With r2SCAN+SOC, we obtain for CdP2O6 (space group P212121) a r2SCAN band gap with spin-orbit coupling of 4.57 eV. With r2SCAN+SOC, we obtain for RbTaOBr4 (space group C2) a r2SCAN band gap with spin-orbit coupling of 2.40 eV. Calculations on SnP4O12 (space group C2/c) with r2SCAN+SOC yield a r2SCAN band gap with spin-orbit coupling of 3.85 eV. With r2SCAN+SOC, we obtain for Ba2ScO3Cl (space group P4/nmm) a r2SCAN band gap with spin-orbit coupling of 3.95 eV. Calculations on RbAuI2 (space group R-3m) with r2SCAN+SOC yield a r2SCAN band gap with spin-orbit coupling of 3.11 eV. Calculations on AgInZrSe3 (space group P21/m) with r2SCAN+SOC yield a r2SCAN band gap with spin-orbit coupling of 0.47 eV. With r2SCAN+SOC, we obtain for LiSbTe3O12 (space group P2) a r2SCAN band gap with spin-orbit coupling of 2.37 eV. With r2SCAN+SOC, we obtain for Cs3HIF (space group P21/m) a r2SCAN band gap with spin-orbit coupling of 3.58 eV. Calculations on Fr2RbZrOF5 (space group I4mm) with r2SCAN+SOC yield a r2SCAN band gap with spin-orbit coupling of 5.09 eV. With r2SCAN+SOC, we obtain for TlYSiS4 (space group P21/m) a r2SCAN band gap with spin-orbit coupling of 2.72 eV. With r2SCAN+SOC, we obtain for RbYHgTe3 (space group Cmcm) a r2SCAN band gap with spin-orbit coupling of 1.08 eV. Calculations on Cs3SnTe3 (space group C2/c) with r2SCAN+SOC yield a r2SCAN band gap with spin-orbit coupling of 1.42 eV. With r2SCAN+SOC, we obtain for Bi2ZnS4 (space group Fd-3m) a r2SCAN band gap with spin-orbit coupling of 0.49 eV. With r2SCAN+SOC, we obtain for KBC3F5 (space group P21/c) a r2SCAN band gap with spin-orbit coupling of 4.34 eV. With r2SCAN+SOC, we obtain for Lu5GaS9 (space group P-1) a r2SCAN band gap with spin-orbit coupling of 2.14 eV. Calculations on Na4SrHg3F12 (space group Im-3) with r2SCAN+SOC yield a r2SCAN band gap with spin-orbit coupling of 2.57 eV.